DFT results

formula	space group	theory	formation energy of a 5 nm nanoparticle from MLIP-relaxed slabs (no DFT relaxation) [eV/atom]
cubic Fe$_{4}$LaMn$_{3}$O$_{12}$	Im$\bar{3}$	r2SCAN+U, with faces that a learned potential relaxed and DFT didn't	-1.980
CsHf12Ga3C6Bi6	P-62m	r2SCAN+rVV10, with faces that a learned potential relaxed and DFT didn't	-0.604
Ba11Ir4O24	I41/a	r2SCAN, with faces that a learned potential relaxed and DFT didn't	-2.057
CaHf2SnS6	P21/m	r2SCAN+rVV10, with faces that a learned potential relaxed and DFT didn't	-1.558
cubic IrTa$_{3}$	Pm$\bar{3}$n	PBEsol, with faces that a learned potential relaxed and DFT didn't	-0.045
cubic MgTe	Pa$\bar{3}$	r2SCAN+rVV10, with faces that a learned potential relaxed and DFT didn't	-0.841
LiAlAs4	F222	r2SCAN+rVV10, with faces that a learned potential relaxed and DFT didn't	-0.222
Fe2O3	C2/m	r2SCAN+U, with faces that a learned potential relaxed and DFT didn't	-1.548
Cs2Sc6GeTe8	P-31m	r2SCAN+rVV10, with faces that a learned potential relaxed and DFT didn't	-1.278
tetragonal Fe$_{5}$Si$_{2}$Te$_{2}$	P4$_{2}$/m	r2SCAN, with faces that a learned potential relaxed and DFT didn't	0.191
cubic AsCs$_{3}$Mo$_{12}$O$_{40}$	I23	r2SCAN+U, with faces that a learned potential relaxed and DFT didn't	-1.939
Gd3Al5O12	Ia-3d	r2SCAN, with faces that a learned potential relaxed and DFT didn't	-3.346
monoclinic S$_{25}$Ti$_{24}$	C2	r2SCAN, with faces that a learned potential relaxed and DFT didn't	-1.450
NaBa3TaO6	R-3c	r2SCAN, with faces that a learned potential relaxed and DFT didn't	-2.853
triclinic AuRh$_{2}$Te$_{4}$	P$\bar{1}$	r2SCAN+rVV10, with faces that a learned potential relaxed and DFT didn't	-0.199
2H-BaMnO$_{3}$	P6$_{3}$/mmc	r2SCAN+U, with faces that a learned potential relaxed and DFT didn't	-2.431